| Formula | System | Method | Remark | Result |
|---|---|---|---|---|
| dehydrated a-SiO₂ (strained, exposed Si sites, 1.4 free OH nm⁻²) | C atom (bonded to H, N and C, and to Si of the surface) of intact adsorbed pyrrole, adsorbate coverage of 0.69 per nm² | r2SCAN ΔSCF on r2SCAN+rVV10 geometries | its lab check passed, but had no case like this; one small patch, and a learned potential made the glass; the surface is metastable, as it has a lower form | binding energy Eb of the carbon 1s level with respect to the vacuum level of the surface without adsorbates (calibrated to one measured line) 292.09 eV |
| (2×2)-O/Ru(0001) (0.25 ML, hcp hollow) | C atom (bonded to 2 N, and to O of the surface) of intact adsorbed 1,3-dimethylimidazol-2-ylidene, adsorbate coverage of 0.99 per nm² | r2SCAN ΔSCF on r2SCAN+rVV10 geometries | its lab check passed, but had no case like this; a bond of the surface opens | carbon 1s electron binding energy below the Fermi level after calibration against a single experimental peak 287.80 eV |
| bare Mo(110) | C atom (in C12H11Mo; bonded to H and 2 C, and to 2 Mo of the surface) of reacted Mo(C6H6)2 (split into C12H11Mo (on Mo) and H (on Mo)), coverage 0.89 per nm² | RPBE ΔSCF on r2SCAN+rVV10 geometries | its lab check passed, but had no case like this; other products may be lower | carbon 1s electron binding energy below the Fermi level after calibration against a single experimental peak 284.46 eV |
| Si(100)-(2×1), with one Cl on each dimer atom | C atom (bonded to 2 H, N and C) of intact adsorbed BuNH2, coverage 0.85 per nm² | PBEsol ΔSCF on r2SCAN+rVV10 geometries | - | binding energy Eb of the carbon 1s level with respect to the vacuum level of the surface without adsorbates (calibrated to one measured line) 291.51 eV |
| gaseous di-sec-butylamine (HNsBu2) | C atom (bonded to 3 H and C; the highest in binding energy of 3 such), single molecule in vacuum | RPBE ΔSCF on r2SCAN+rVV10 geometries | - | C 1s binding energy (referenced to the vacuum level, calibrated to one measured line) 290.48 eV; XPS chemical shift of C 1s vs. C bonded to 4 H in CH₄(g) -0.36 eV |
| clean monoclinic HfO₂(001) slab | C atom (in C5H7O2; bonded to H and 2 C) of reacted acetylacetone (enol) (split into C5H7O2 (on Hf) and H (on O)), adsorbate coverage of 0.95 per nm² | r2SCAN ΔSCF on r2SCAN+rVV10 geometries | its lab check passed, but had no case like this; the surface is metastable, as it has a lower form; other products may be lower | binding energy Eb of the carbon 1s level with respect to the vacuum level of the surface without adsorbates (calibrated to one measured line) 290.53 eV |
| clean TiN(100) | C atom (bonded to 2 H, C and I) of intact adsorbed EtI, adsorbate coverage of 0.86 per nm² | RPBE ΔSCF on r2SCAN+rVV10 geometries | its lab check passed, but had no case like this | carbon 1s electron binding energy below the Fermi level after calibration against a single experimental peak 285.08 eV |
| clean monoclinic ZrO₂(1̄11) slab | C atom (bonded to 2 H, C and S) of intact adsorbed EtSH, adsorbate coverage of 0.75 per nm² | r2SCAN ΔSCF on r2SCAN+rVV10 geometries | its lab check passed, but had no case like this | binding energy Eb of the carbon 1s level with respect to the vacuum level of the surface without adsorbates (calibrated to one measured line) 290.87 eV |
| amorphous Al₂O₃ surface at a coverage of 7.2 OH per nm² | C atom (bonded to 2 F, and to O and Al of the surface) of intact adsorbed CF2, adsorbate coverage of 0.90 per nm² | r2SCAN ΔSCF on r2SCAN+rVV10 geometries | its lab check passed, but had no case like this; one small patch, and a learned potential made the glass; the surface is metastable, as it has a lower form; at best metastable, as a reacted form is lower; a bond of the surface opens | binding energy Eb of the carbon 1s level with respect to the vacuum level of the surface without adsorbates (calibrated to one measured line) 294.25 eV |
| β-Si₃N₄(0001) surface with 6.0 NH₂ and 6.0 NH groups per nm² | C atom (in C5HF6O2, which has no bond to the surface; bonded to O and 2 C; one of 2 alike) of reacted hexafluoroacetylacetone (enol) (split into C5HF6O2 (with no bond to the surface) and H (on N)), adsorbate coverage of 0.67 per nm² | PBEsol ΔSCF on r2SCAN+rVV10 geometries | its lab check passed, but had no case like this; other products may be lower; less sure, as electrons probably drifted into a level that the hole pulls down | binding energy Eb of the carbon 1s level with respect to the vacuum level of the surface without adsorbates (calibrated to one measured line) 290.91 eV |
| bare Rh(111) | C atom (bonded to F and 2 C, and to Rh of the surface; one of 2 alike) of intact adsorbed hexafluorobutadiene, coverage 1.01 per nm² | r2SCAN ΔSCF on r2SCAN+rVV10 geometries | its lab check passed, but had no case like this | carbon 1s electron binding energy below the Fermi level after calibration against a single experimental peak 285.28 eV |
| Ir(111), with a quarter layer of O in fcc hollows (2×2) | C atom (bonded to 2 H and 2 C; 2.5 Å above the adsorbate-free surface's top heavy atom) of intact adsorbed Ru(EtCp)2, coverage 0.98 per nm² | RPBE ΔSCF on r2SCAN+rVV10 geometries | its lab check passed, but had no case like this; partly dissociated, with a bond stretched by over 18%; the hole is probably overscreened in this small cell | carbon 1s electron binding energy below the Fermi level after calibration against a single experimental peak 284.83 eV |
| clean amorphous InGaZnO₄ | C atom (in C2H6N; bonded to 3 H and N; one of 2 alike) of reacted ZrCp(NMe2)3 (split into C9H17N2Zr (on O and Zn) and C2H6N (on Ga)), adsorbate coverage of 0.86 per nm² | HSE06 ΔSCF on r2SCAN+rVV10 geometries | its lab check passed, but had no case like this; one small patch, and a learned potential made the glass; other products may be lower | binding energy Eb of the carbon 1s level with respect to the vacuum level of the surface without adsorbates (calibrated to one measured line) 291.17 eV |